First-principles data

Crystal, Symmetry, System, Theory, Remark, Result
AgCu7, -, "(100) film, about 7 Å thick, with Ti for the outermost Ag", GGA-PBEsol, -, work function 4.53 eV
Ba2CaF18Ti3, Immm, -, r²SCAN, -, volume 20.5 Å³/atom
CaAuInGa, C2/m, "(110) surface, 8.2 Å film", HSEsol+SOC, doubtful: it includes the strain energy of another functional's geometry, surface energy 1.06 J/m2
rock salt strontium sulphide, Fm-3m, "(110) slab, 6.3 Å film", HISS, doubtful: it includes the strain energy of another functional's geometry, surface energy 0.98 J/m2
TaGe, P213, -, r²SCAN+SOC, doubtful: it includes the strain energy of another functional's geometry, formation energy -0.32 eV/atom
TiSiO4, P63mc, -, GGA-PBEsol, without LO-TO splitting, highest zone-center phonon frequency 1129 cm-1
BiOsSe, P21/c, "(100) slab, 12.0 Å film", r²SCAN, doubtful, work function 4.52 eV
MnNi3Sc2, P63/mmc, -, GGA-PBEsol, -, formation energy -0.41 eV/atom